a-In-Zn-O (cation ratio In:Zn = 2:1), O atom (bonded to 3 In and 1 Zn; 3.59 Å from the defect) at interstitial H (charge +1; as a hydroxyl; nearest metals Zn at 2.4 Å, Zn at 2.5 Å, In at 2.6 Å, Zn at 2.6 Å and Zn at 3.0 Å) / HSE06 on r2SCAN geometries (remark: such values missed their lab check; a learned potential made the glass; the sign means little, as η is near 1) / ¹⁷O quadrupolar coupling constant C_Q 1.37 MHz
Ga2O3 in the amorphous phase, O atom (bonded to 4 Ga; 2.99 Å from the defect) at interstitial H (charge +1; as a hydroxyl; nearest metals Ga at 2.3 Å, Ga at 2.6 Å, Ga at 2.7 Å, Ga at 2.7 Å and Ga at 2.9 Å) / HSE06 on r2SCAN geometries (remark: such values missed their lab check; a learned potential made the glass) / ¹⁷O quadrupolar coupling constant C_Q -2.50 MHz
amorphous Ga-Zn oxide (Ga:Zn = 1:2), O atom (bonded to 1 Ga and 2 Zn; 3.78 Å from the defect) at interstitial H (charge -1; as a hydroxyl; nearest metals Ga at 2.5 Å, Zn at 2.6 Å, Ga at 2.7 Å, Zn at 2.7 Å and Zn at 2.7 Å) / HSE06 on r2SCAN geometries (remark: such values missed their lab check; a learned potential made the glass; metals trap two of the electrons, and in HSE06 such forms are almost never as stable as charge +1) / ¹⁷O quadrupolar coupling constant C_Q 5.00 MHz
amorphous In-Ga oxide (In:Ga = 2:1), O atom (bonded to 4 In; 3.78 Å from the defect) at interstitial H (charge -1; as a hydroxyl; nearest metals In at 2.4 Å, Ga at 2.4 Å, In at 2.6 Å, In at 2.6 Å and In at 3.1 Å) / LAK on r2SCAN geometries (remark: such values missed their lab check; a learned potential made the glass; metals trap two of the electrons, and in HSE06 such forms are almost never as stable as charge +1; includes a lasting rearrangement of the glass) / ¹⁷O quadrupolar coupling constant C_Q 1.89 MHz
amorphous multicomponent oxide with In, Ga and Zn cations in a mole ratio of 10:1:1, O atom (bonded to 3 In; 3.06 Å from the defect) at an O vacancy holding one H (charge +1; as H on metal; the missing O was bonded to 2 In and 1 Ga; nearest metals Ga at 2.0 Å, In at 2.3 Å, In at 2.7 Å, Zn at 3.7 Å and Ga at 3.8 Å) / HSE06 on r2SCAN geometries (remark: such values missed their lab check; a learned potential made the glass) / ¹⁷O quadrupolar coupling constant C_Q 5.72 MHz
amorphous In-Ga-Zn oxide (In:Ga:Zn = 1:4:1), O atom (bonded to 3 Ga at 1.86 to 1.95 Å), defect-free, quenched sample 4 / r2SCAN with semicore states (remark: such values missed their lab check; a learned potential made the glass) / ¹⁷O quadrupolar coupling constant C_Q 4.22 MHz
low-density a-InGaZnO4 model with ρ = 4.75 g·cm⁻³, O atom (bonded to 2 In and 1 Ga; to 2 In, 1 Ga and 1 Zn without the defect; 2.77 Å from the defect) at an O vacancy holding one H (charge -1; as H on metal; the missing O was bonded to 2 In, 1 Ga and 1 Zn; nearest metals In at 1.7 Å, Ga at 2.0 Å, In at 2.4 Å, Zn at 2.7 Å and Zn at 3.4 Å) / LAK on r2SCAN geometries (remark: such values missed their lab check; a learned potential made the glass; it may ionize in a larger cell; metals trap two of the electrons, and in HSE06 such forms are almost never as stable as charge +1) / ¹⁷O quadrupolar coupling constant C_Q 3.16 MHz
amorphous multicomponent oxide with In, Ga and Zn cations in a mole ratio of 1:1:2, O atom (bonded to 1 In and 3 Zn; 2.73 Å from the defect) at an O vacancy holding one H (charge -1; as H on metal; the missing O was bonded to 1 Ga and 2 Zn; nearest metals Zn at 1.6 Å, Ga at 1.7 Å, Zn at 2.1 Å, Zn at 3.2 Å and Ga at 3.3 Å) / r2SCAN meta-GGA (remark: such values missed their lab check; a learned potential made the glass; it may ionize in a larger cell; metals trap two of the electrons, and in HSE06 such forms are almost never as stable as charge +1) / ¹⁷O quadrupolar coupling constant C_Q 3.52 MHz / asymmetry parameter of the nuclear quadrupole interaction 0.76
amorphous In-Ga-Zn oxide (In:Ga:Zn = 2:1:3), O atom (bonded to 4 Zn; to 1 In and 4 Zn without the defect; 2.83 Å from the defect) at interstitial H (charge -1; as a hydroxyl; nearest metals Ga at 2.3 Å, In at 2.7 Å, Zn at 2.7 Å, In at 2.9 Å and In at 3.0 Å) / LAK on r2SCAN geometries (remark: such values missed their lab check; a learned potential made the glass; the structure isn't a minimum in HSE06; it may ionize in a larger cell; metals trap two of the electrons, and in HSE06 such forms are almost never as stable as charge +1; the sign means little, as η is near 1) / ¹⁷O quadrupolar coupling constant C_Q -1.68 MHz
amorphous multicomponent oxide with In, Ga and Zn cations in a mole ratio of 1:3:6, O atom (bonded to 1 In and 3 Zn at 1.95 to 2.09 Å), defect-free, quenched sample 6 / r2SCAN with semicore states (remark: such values missed their lab check; a learned potential made the glass) / ¹⁷O quadrupolar coupling constant C_Q -2.85 MHz
amorphous Ga-Zn oxide (Ga:Zn = 1:1), O atom (neighbours Ga at 1.86 Å (which has 4 O), Ga at 1.94 Å (4 O), Zn at 2.10 Å (4 O), Zn at 2.25 Å (5 O); 2.4 Å from the defect) at an O vacancy holding one H (charge +1; as H on metal; the missing O was bonded to 1 Ga and 2 Zn; nearest metals Zn at 2.0 Å, Ga at 2.1 Å, Zn at 2.3 Å, Ga at 2.9 Å and Ga at 3.2 Å) / LAK on r2SCAN geometries (remark: such values missed their lab check; a learned potential made the glass; the sign means little, as η is near 1) / ¹⁷O quadrupolar coupling constant C_Q 1.99 MHz / asymmetry parameter of the nuclear quadrupole interaction 0.81
a-In-Ga-O (cation ratio In:Ga = 1:1), O atom (bonded to 2 In and 1 Ga at 1.81 to 2.16 Å), defect-free, quenched sample 5 / LAK on r2SCAN geometries (remark: such values missed their lab check; a learned potential made the glass) / ¹⁷O quadrupolar coupling constant C_Q -4.00 MHz
amorphous multicomponent oxide with In, Ga and Zn cations in a mole ratio of 3:2:1, O atom (bonded to 3 In and 1 Ga; 2.79 Å from the defect) at an O vacancy holding two H (charge +2; as one H on metal and a hydroxyl; the missing O was bonded to 2 In and 1 Ga; nearest metals In at 2.0 Å, In at 2.1 Å, Ga at 2.8 Å, Ga at 3.0 Å and Ga at 3.4 Å) / LAK on r2SCAN geometries (remark: such values missed their lab check; a learned potential made the glass) / ¹⁷O quadrupolar coupling constant C_Q -1.48 MHz
In2O3 in the amorphous phase, O atom (bonded to 4 In at 2.11 to 2.41 Å), defect-free, quenched sample 6 / LAK on r2SCAN geometries (remark: such values missed their lab check; a learned potential made the glass) / ¹⁷O quadrupolar coupling constant C_Q 3.60 MHz
amorphous multicomponent oxide with In, Ga and Zn cations in a mole ratio of 1:3:2, O atom (bonded to 2 In and 2 Ga; 3.81 Å from the defect) at interstitial H (charge +1; as a hydroxyl; nearest metals Ga at 2.4 Å, Ga at 2.5 Å, Ga at 2.5 Å, Zn at 2.6 Å and In at 3.1 Å) / LAK on r2SCAN geometries (remark: such values missed their lab check; a learned potential made the glass) / ¹⁷O quadrupolar coupling constant C_Q 4.16 MHz
a-In-Zn-O (cation ratio In:Zn = 1:2), O atom (bonded to 2 In and 2 Zn at 1.90 to 2.26 Å), defect-free, quenched sample 4 / LAK on r2SCAN geometries (remark: such values missed their lab check; a learned potential made the glass) / ¹⁷O quadrupolar coupling constant C_Q 2.68 MHz
amorphous multicomponent oxide with In, Ga and Zn cations in a mole ratio of 2:3:1, O atom (bonded to 3 In and 1 Zn; 3.74 Å from the defect) at an O vacancy (charge 0; the missing O was bonded to 3 In and 1 Ga; nearest metals In at 1.7 Å, In at 2.3 Å, Ga at 2.5 Å, Ga at 2.8 Å and In at 2.8 Å) / HSE06 on r2SCAN geometries (remark: such values missed their lab check; a learned potential made the glass) / ¹⁷O quadrupolar coupling constant C_Q 1.62 MHz
a-In-Ga-O (cation ratio In:Ga = 1:5), O atom (bonded to 3 In and 1 Ga; 3.10 Å from the defect) at interstitial H (charge +1; as a hydroxyl; nearest metals Ga at 2.3 Å, In at 2.4 Å, Ga at 2.5 Å, In at 2.7 Å and Ga at 2.8 Å) / HSE06 on r2SCAN geometries (remark: such values missed their lab check; a learned potential made the glass) / ¹⁷O quadrupolar coupling constant C_Q -2.25 MHz
a-In-Zn-O (cation ratio In:Zn = 1:1), O atom (bonded to 2 In and 2 Zn; 3.73 Å from the defect) at interstitial H (charge -1; as a hydroxyl; nearest metals Zn at 2.3 Å, Zn at 2.5 Å, In at 2.8 Å, Zn at 3.3 Å and In at 3.3 Å) / LAK on r2SCAN geometries (remark: such values missed their lab check; a learned potential made the glass; it may ionize in a larger cell; metals trap two of the electrons, and in HSE06 such forms are almost never as stable as charge +1) / ¹⁷O quadrupolar coupling constant C_Q -2.85 MHz
a-In-Zn-O (cation ratio In:Zn = 1:5), O atom (bonded to 2 In and 2 Zn; 2.86 Å from the defect) at an O vacancy holding one H (charge +1; as H on metal; the missing O was bonded to 2 In and 2 Zn; nearest metals Zn at 1.9 Å, In at 2.2 Å, In at 2.4 Å, Zn at 2.7 Å and Zn at 3.6 Å) / HSE06 on r2SCAN geometries (remark: such values missed their lab check; a learned potential made the glass) / ¹⁷O quadrupolar coupling constant C_Q 2.55 MHz
a-In-Zn-O (cation ratio In:Zn = 1:3), O atom (bonded to 1 In and 3 Zn at 1.95 to 2.09 Å), defect-free, quenched sample 7 / r2SCAN with semicore states (remark: such values missed their lab check; a learned potential made the glass) / ¹⁷O quadrupolar coupling constant C_Q 2.16 MHz
a-In-Zn-O (cation ratio In:Zn = 5:1), O atom (bonded to 3 In; 3.07 Å from the defect) at an O vacancy holding one H (charge -1; as H on metal; the missing O was bonded to 4 In; nearest metals In at 2.0 Å, In at 2.2 Å, In at 2.3 Å, In at 2.4 Å and Zn at 3.3 Å) / LAK on r2SCAN geometries (remark: such values missed their lab check; a learned potential made the glass; it may ionize in a larger cell; metals trap two of the electrons, and in HSE06 such forms are almost never as stable as charge +1) / ¹⁷O quadrupolar coupling constant C_Q 4.37 MHz
amorphous multicomponent oxide with In, Ga and Zn cations in a mole ratio of 5:1:6, O atom (bonded to 1 In, 1 Ga and 2 Zn; 2.90 Å from the defect) at interstitial H (charge -1; as a hydroxyl; nearest metals Zn at 2.4 Å, Zn at 2.4 Å, Zn at 2.4 Å, Ga at 2.6 Å and In at 2.7 Å) / HSE06 on r2SCAN geometries (remark: such values missed their lab check; a learned potential made the glass; it may ionize in a larger cell; metals trap two of the electrons, and in HSE06 such forms are almost never as stable as charge +1; includes a lasting rearrangement of the glass) / ¹⁷O quadrupolar coupling constant C_Q 2.77 MHz
amorphous multicomponent oxide with In, Ga and Zn cations in a mole ratio of 3:1:1, O atom (bonded to 4 In; 3.43 Å from the defect) at interstitial H (charge -1; as a hydroxyl; nearest metals In at 2.6 Å, Zn at 2.8 Å, In at 2.8 Å, In at 2.9 Å and In at 3.0 Å) / r2SCAN meta-GGA (remark: such values missed their lab check; a learned potential made the glass; it may ionize in a larger cell; metals trap two of the electrons, and in HSE06 such forms are almost never as stable as charge +1; includes a lasting rearrangement of the glass; the sign means little, as η is near 1) / ¹⁷O quadrupolar coupling constant C_Q 1.97 MHz / asymmetry parameter of the nuclear quadrupole interaction 0.94
amorphous multicomponent oxide with In, Ga and Zn cations in a mole ratio of 1:2:1, O atom (bonded to 2 Ga and 1 Zn; 3.23 Å from the defect) at interstitial H (charge -1; as a hydroxyl; nearest metals Zn at 2.5 Å, Ga at 2.5 Å, Ga at 2.6 Å, Zn at 2.9 Å and Ga at 3.1 Å) / r2SCAN meta-GGA (remark: such values missed their lab check; a learned potential made the glass; it may ionize in a larger cell; metals trap two of the electrons, and in HSE06 such forms are almost never as stable as charge +1; includes a lasting rearrangement of the glass) / ¹⁷O quadrupolar coupling constant C_Q 5.02 MHz / asymmetry parameter of the nuclear quadrupole interaction 0.22
a-Ga-Zn-O (cation ratio Ga:Zn = 2:1), O atom (bonded to 2 Ga and 1 Zn; 3.16 Å from the defect) at interstitial H (charge -1; as H on metal; nearest metals Ga at 1.6 Å, Ga at 2.5 Å, Ga at 2.9 Å, Ga at 3.0 Å and Ga at 3.2 Å) / r2SCAN meta-GGA (remark: such values missed their lab check; a learned potential made the glass; usually not the lowest form at this charge) / ¹⁷O quadrupolar coupling constant C_Q 6.66 MHz / asymmetry parameter of the nuclear quadrupole interaction 0.41
amorphous multicomponent oxide with In, Ga and Zn cations in a mole ratio of 2:1:1, O atom (bonded to 3 In; 3.82 Å from the defect) at an O vacancy (charge 0; the missing O was bonded to 1 In and 2 Ga; nearest metals In at 1.6 Å, Ga at 1.7 Å, Ga at 2.2 Å, Zn at 3.4 Å and Zn at 3.5 Å) / r2SCAN meta-GGA (remark: such values missed their lab check; a learned potential made the glass) / ¹⁷O quadrupolar coupling constant C_Q 4.39 MHz / asymmetry parameter of the nuclear quadrupole interaction 0.51
a-In-Ga-O (cation ratio In:Ga = 1:2), O atom (bonded to 3 Ga; 3.78 Å from the defect) at interstitial H (charge +1; as a hydroxyl; nearest metals Ga at 2.4 Å, Ga at 2.5 Å, In at 3.0 Å, Ga at 3.2 Å and Ga at 3.3 Å) / LAK on r2SCAN geometries (remark: such values missed their lab check; a learned potential made the glass; includes a lasting rearrangement of the glass) / ¹⁷O quadrupolar coupling constant C_Q 4.02 MHz
amorphous Ga-Zn oxide (Ga:Zn = 1:5), O atom (bonded to 4 Zn at 1.91 to 2.08 Å), defect-free, quenched sample 7 / LAK on r2SCAN geometries (remark: such values missed their lab check; a learned potential made the glass) / ¹⁷O quadrupolar coupling constant C_Q -1.52 MHz
amorphous In-Ga-Zn oxide (In:Ga:Zn = 5:1:3), O atom (bonded to 2 In and 2 Zn at 1.97 to 2.06 Å), defect-free, quenched sample 6 / LAK on r2SCAN geometries (remark: such values missed their lab check; a learned potential made the glass) / ¹⁷O quadrupolar coupling constant C_Q -1.75 MHz
a-Ga-Zn-O (cation ratio Ga:Zn = 5:1), O atom (bonded to 3 Ga and 1 Zn; to 2 Ga and 1 Zn without the defect; 2.74 Å from the defect) at an O vacancy holding one H (charge +1; as H on metal; the missing O was bonded to 3 Ga; nearest metals Ga at 1.6 Å, Ga at 1.9 Å, Ga at 3.0 Å, Ga at 3.2 Å and Ga at 3.6 Å) / HSE06 on r2SCAN geometries (remark: such values missed their lab check; a learned potential made the glass; includes a lasting rearrangement of the glass) / ¹⁷O quadrupolar coupling constant C_Q 2.01 MHz